Calculated properties

r2SCAN on r2SCAN+rVV10 geometries run on OH-terminated 4H-SiC(0001) (one OH per surface Si atom), C atom (bonded to 2 H, C and Al; one of 3 alike) of intact adsorbed AlEt3, coverage 1.02 per nm² (remark: an idealized termination) finished: Bader charge on C in the ground state = -0.60 e, q_Bader(C) with the core hole (hole charge included) = -1.29 e, adsorbate's uptake of Bader electrons in response to core ionisation (overstates the charge transfer) = 0.08, range (max − min) of C 1s shifts over like atoms in the initial-state approximation = 0.33 eV
r2SCAN+rVV10 run on free-standing (110) film of 16 cation layers cut from zinc blende (F-43m) AlN, indexed on a 4.4 × 4.4 × 4.4 Å cell, bare (remark: not checked against measurements) finished: surface stress σ_s parallel to the 3.08 Å side of the cell (+ tensile, − compressive) = -1.86 N/m, surface stress perpendicular to the 3.08 Å cell edge (tensile positive) = 0.14 N/m, absolute value of the shear surface stress τ_xy with x parallel to the 3.08 Å lattice vector = 0.01 N/m